First-principles data

[rev-vdW-DF2//r²SCAN+rVV10] a-SiO2 (1.4 free OH nm⁻²), etch step (*O)3Si(OH) + HF(g) + NH3(g) → (*O)2SiF(OH) + *OH + NH3(g) (HF breaking the Si-O back bond, with NH3 as the proton's relay), scission of the 1.66 Å bond at the Si with starting Si-O bonds of 1.62, 1.64, 1.64 and 1.66 Å, in-plane cell area 1.45 nm² (remark: not checked against measurements; one patch of a glass that a learned potential made; one site of one small amorphous model; the surface is metastable, as it has a lower form): total binding energy of the two coadsorbed reactants relative to the free molecules and surface (negative if bound) = -1.98 eV, reaction energy from separated reactants to separated products = -1.91 eV, ΔE_rxn (separated reactants → separated products, best site found) = -1.98 eV, reaction energy ΔEr (free reactants to adsorbed products, desorption excluded) = -2.67 eV, desorption energy E_des of the volatile product = 0.76 eV